Within r2SCAN, TbTeF [P213, No. 198] is found to have a bulk modulus of 63 GPa.